DFT results

crystal; symmetry; system; experimental value; method; result
Rb2Cu2STe; Amm2; -; -; HSE06 hybrid DFT; "calculated width of the largest electronic gap close to EF 2.512 eV; calculated HOMO-LUMO gap 2.512 eV"
rhombohedral Cd₂Zn₃SSe₄; No. 160; magnesium-on-cadmium substitution (Mg_Cd) (next to 3 S and 1 Se), 1 in 8; -; SOGGA; "calculated width of the largest electronic gap close to EF 0.834 eV; calculated HOMO-LUMO gap 0.834 eV"
rhombohedral BaSnO₃; No. 148; neutral barium vacancy (V_Ba), 40-atom cell; undoped BaSnO3 (Pm-3m): band gap 3.0 eV; DD-RSH-CAM; "calculated width of the largest electronic gap close to EF 2.877 eV; calculated HOMO-LUMO gap 0.840 eV; net μ_spin per cell 2 μB; largest on-site spin moment 0.481 μB"
monoclinic BaH₂O₇Cl₂; No. 15; selenium-on-chlorine substitution (Se_Cl), 1 in 4; -; GW (G₀W₀@r²SCAN); "calculated width of the largest electronic gap close to EF 4.615 eV; calculated HOMO-LUMO gap 3.646 eV"